DFT results

polycrystalline θ-CuAl2 interconnect line with a 0.5 nm nonconducting liner, aspect ratio 2, 295 K, diffuse walls, grain length = line width
functional: PBEsol + a Boltzmann-Landauer line model
remark: not checked against measurements; some of the line model's inputs missed their lab checks; the grain boundaries' resistance may not be converged
resistance per length (8 nm wide trench): 2280 Ω/μm
resistance per length (10 nm wide trench): 1160 Ω/μm
resistance per length (15 nm wide trench): 360 Ω/μm
resistance per length (20 nm wide trench): 163 Ω/μm
resistance per length (50 nm wide trench): 15.9 Ω/μm